We ran rev-vdW-DF2 on yttrium disilicide in P6/mmm and found that its DOS within ~0.2 eV of E_F is 0.585 states/eV per atom and its mean carrier speed at the Fermi energy is 6.933 10⁵ m/s.